gaseous Zn(NEtMe)2, name: bis(ethylmethylamido)zinc
functional: ωB97M-V//ωB97X-D3(BJ)
energy change on structural relaxation of the cation after vertical ionization: -0.29 eV

a shorted capacitor of wurtzite AlN (0001) between Ir(001) electrodes, 8 cation planes thick, fcc Ir strained to fit the film, abrupt single-domain model
functional: PBEsol on r²SCAN+rVV10 geometries
remark: the same calculation in HSE06 missed its lab check
Φ_n (P pointing away from the interface): 2.62 eV
n-type Schottky barrier with polarisation pointing towards the interface: 3.12 eV
hole Schottky barrier height with polarization pointing away from the interface: 1.62 eV
p-type SBH (polarization into the interface): 1.12 eV